Calculated properties

Crystal  Space group  Method  Result
tetragonal Al₂Sc₅N₇  I-4m2  DFT (PBEsol)  density 3.410 g/cm³; mean distance to the nearest neighbour 2.024 Å; lattice constant a 3.329 Å; lattice constant c 33.12 Å; mean distance from the Al site to its 4 nearest neighbours 1.945 Å
orthorhombic InGaN₂  Pmn2₁  r2SCAN meta-GGA  density 6.615 g/cm³; mean distance to the nearest neighbour 1.993 Å; lattice constant a 3.339 Å; lattice constant b 6.762 Å; lattice constant c 4.726 Å; mean distance from the N site to its 4 nearest neighbours 2.059 Å
trigonal HgMg₅Se₂Te₄  P3m1  DFT (PBEsol)  density 4.382 g/cm³; mean distance to the nearest neighbour 2.684 Å; lattice constant a 4.464 Å; lattice constant c 21.75 Å; mean distance from the Mg site to its 4 nearest neighbours 2.730 Å
CdPbO2  P4/nmm  r2SCAN+rVV10  density 8.728 g/cm³; mean distance to the nearest neighbour 2.258 Å; lattice constant a 4.113 Å; lattice constant c 7.910 Å; mean distance from the Pb site to its 4 nearest neighbours 2.359 Å